| formula | system | functional | remark | result |
|---|---|---|---|---|
| amorphous gallium zinc oxide with an atomic Ga:Zn ratio of 1:1 | O atom (bonded to 3 Ga and 1 Zn at 1.83 to 2.21 Å), quenched sample no. 3, free of defects | HSE06 on r2SCAN geometries | such values missed their lab check; a learned potential made the glass; the sign means little, as η is near 1 | C_Q (e²qQ/h) of ¹⁷O -3.12 MHz |
| amorphous indium gallium oxide with an atomic In:Ga ratio of 1:2 | O atom (bonded to 1 In and 2 Ga at 1.87 to 2.09 Å), quenched sample no. 5, free of defects | r2SCAN meta-GGA | such values missed their lab check; a learned potential made the glass | C_Q (e²qQ/h) of ¹⁷O 4.00 MHz; electric field gradient asymmetry parameter 0.66 |
| amorphous mixed oxide of indium, gallium and zinc in the atomic proportions 2:1:3 | O atom (bonded to 1 In and 3 Zn at 1.94 to 2.27 Å), quenched sample no. 3, free of defects | r2SCAN meta-GGA | such values missed their lab check; a learned potential made the glass | C_Q (e²qQ/h) of ¹⁷O 1.02 MHz; electric field gradient asymmetry parameter 0.79 |
| amorphous gallium zinc oxide with an atomic Ga:Zn ratio of 1:5 | O atom (bonded to 1 Ga and 3 Zn; 2.45 Å from the defect) at an O vacancy (charge +2; the missing O was bonded to 1 Ga and 2 Zn; nearest metals Ga at 2.4 Å, Zn at 2.7 Å, Zn at 2.7 Å, Zn at 2.7 Å and Zn at 2.8 Å) | HSE06 on r2SCAN geometries | such values missed their lab check; a learned potential made the glass | C_Q (e²qQ/h) of ¹⁷O -3.08 MHz |
| amorphous indium zinc oxide with an atomic In:Zn ratio of 1:5 | O atom (bonded to 1 In and 3 Zn; 3.96 Å from the defect) at interstitial H (charge +1; as a hydroxyl; nearest metals Zn at 2.3 Å, Zn at 2.4 Å, In at 2.5 Å, In at 2.7 Å and Zn at 2.9 Å) | r2SCAN meta-GGA | such values missed their lab check; a learned potential made the glass | C_Q (e²qQ/h) of ¹⁷O 2.34 MHz; electric field gradient asymmetry parameter 0.47 |
| amorphous InGaZnO4 (cooled at 3 K/ps) | O atom (bonded to 1 In and 2 Ga; 3.00 Å from the defect) at an O vacancy holding one H (charge -1; as H on metal; the missing O was bonded to 1 In, 1 Ga and 1 Zn; nearest metals Ga at 1.6 Å, In at 1.9 Å, Zn at 1.9 Å, Ga at 3.2 Å and In at 3.5 Å) | HSE06 on r2SCAN geometries | such values missed their lab check; a learned potential made the glass; metals trap two of the electrons, and in HSE06 such forms are almost never as stable as charge +1; includes a lasting rearrangement of the glass | C_Q (e²qQ/h) of ¹⁷O 5.60 MHz |
| amorphous indium gallium oxide with an atomic In:Ga ratio of 1:5 | O atom (bonded to 3 Ga; 2.98 Å from the defect) at an O vacancy holding one H (charge -1; as H on metal; the missing O was bonded to 1 In and 2 Ga; nearest metals Ga at 1.6 Å, Ga at 2.0 Å, In at 2.2 Å, Ga at 3.3 Å and Ga at 3.3 Å) | LAK on r2SCAN geometries | such values missed their lab check; a learned potential made the glass; metals trap two of the electrons, and in HSE06 such forms are almost never as stable as charge +1 | C_Q (e²qQ/h) of ¹⁷O 4.60 MHz |
| amorphous mixed oxide of indium, gallium and zinc in the atomic proportions 1:2:1 | O atom (bonded to 1 In, 2 Ga and 1 Zn at 1.94 to 2.10 Å) (the lower in coupling of 2 such), quenched sample no. 8, free of defects | HSE06 on r2SCAN geometries | such values missed their lab check; a learned potential made the glass | C_Q (e²qQ/h) of ¹⁷O -2.65 MHz |
| amorphous mixed oxide of indium, gallium and zinc in the atomic proportions 2:1:2 | O atom (neighbours Ga at 1.85 Å (which has 4 O), Zn at 2.04 Å (4 O), In at 2.07 Å (5 O); 1.38 Å from the defect) at an O vacancy (charge +2; the missing O was bonded to 2 In and 1 Ga; nearest metals Ga at 2.0 Å, In at 2.4 Å, In at 2.4 Å, Zn at 3.1 Å and Ga at 3.3 Å) | HSE06 on r2SCAN geometries | such values missed their lab check; a learned potential made the glass | C_Q (e²qQ/h) of ¹⁷O 4.45 MHz; electric field gradient asymmetry parameter 0.54 |
| amorphous indium gallium oxide with an atomic In:Ga ratio of 2:1 | O atom (bonded to 2 In and 1 Ga at 1.88 to 2.55 Å), quenched sample no. 8, free of defects | HSE06 on r2SCAN geometries | such values missed their lab check; a learned potential made the glass | C_Q (e²qQ/h) of ¹⁷O -5.29 MHz |
| amorphous indium gallium oxide with an atomic In:Ga ratio of 3:1 | O atom (bonded to 2 In and 1 Ga; 3.73 Å from the defect) at an O vacancy (charge 0; the missing O was bonded to 4 In; nearest metals In at 1.8 Å, In at 2.0 Å, In at 2.4 Å, In at 2.6 Å and In at 3.3 Å) | HSE06 on r2SCAN geometries | such values missed their lab check; a learned potential made the glass; it may ionize in a larger cell | C_Q (e²qQ/h) of ¹⁷O 5.48 MHz |
| amorphous mixed oxide of indium, gallium and zinc in the atomic proportions 10:1:1 | O atom (bonded to 3 In and 1 Zn; 3.02 Å from the defect) at an O vacancy holding two H (charge 0; as two H on metals; the missing O was bonded to 2 Ga and 1 Zn; nearest metals Ga at 1.6 Å, Ga at 2.1 Å, Zn at 2.1 Å, Ga at 3.2 Å and In at 3.5 Å) | r2SCAN meta-GGA | such values missed their lab check; a learned potential made the glass; includes a lasting rearrangement of the glass | C_Q (e²qQ/h) of ¹⁷O 2.82 MHz; electric field gradient asymmetry parameter 0.16 |
| amorphous gallium zinc oxide with an atomic Ga:Zn ratio of 2:1 | O atom (bonded to 3 Ga and 1 Zn; to 2 Ga and 1 Zn without the defect; 3.94 Å from the defect) at an O vacancy (charge +2; the missing O was bonded to 2 Ga and 1 Zn; nearest metals Ga at 1.9 Å, Ga at 2.1 Å, Zn at 2.5 Å, Ga at 3.4 Å and Ga at 3.5 Å) | LAK on r2SCAN geometries | such values missed their lab check; a learned potential made the glass | C_Q (e²qQ/h) of ¹⁷O 3.65 MHz |
| amorphous mixed oxide of indium, gallium and zinc in the atomic proportions 2:1:1 | O atom (bonded to 4 In; 3.34 Å from the defect) at an O vacancy (charge 0; the missing O was bonded to 1 In, 2 Ga and 1 Zn; nearest metals Ga at 1.6 Å, Ga at 1.6 Å, In at 2.2 Å, Zn at 2.4 Å and In at 3.7 Å) | HSE06 on r2SCAN geometries | such values missed their lab check; a learned potential made the glass; the sign means little, as η is near 1 | C_Q (e²qQ/h) of ¹⁷O 2.13 MHz |
| amorphous indium zinc oxide with an atomic In:Zn ratio of 1:1 | O atom (bonded to 3 In and 1 Zn at 2.03 to 2.54 Å), quenched sample no. 5, free of defects | r2SCAN meta-GGA | such values missed their lab check; a learned potential made the glass | C_Q (e²qQ/h) of ¹⁷O 2.94 MHz; electric field gradient asymmetry parameter 0.54 |
| amorphous indium gallium oxide with an atomic In:Ga ratio of 1:1 | O atom (bonded to 3 Ga; 3.81 Å from the defect) at an O vacancy (charge +2; the missing O was bonded to 1 In and 2 Ga; nearest metals In at 2.2 Å, Ga at 2.4 Å, Ga at 2.8 Å, In at 2.9 Å and In at 3.4 Å) | LAK on r2SCAN geometries | such values missed their lab check; a learned potential made the glass; includes a lasting rearrangement of the glass | C_Q (e²qQ/h) of ¹⁷O 4.59 MHz |